Simulation summary

B3LYP-D4/C-PCM with no outer waters predicts that [Hg(C3H2O4)2(H2O)]²⁻ in aqueous solution (distorted seesaw, singlet, ligand bound by 3 carboxyl O; ligand, in any protonation state: malonate) has a shortest bond length from Hg to the ligand's carboxyl O of 2.110 Å, a longest bond length from Hg to the ligand's carboxyl O of 2.409 Å and a bond length from Hg to water of 2.620 Å.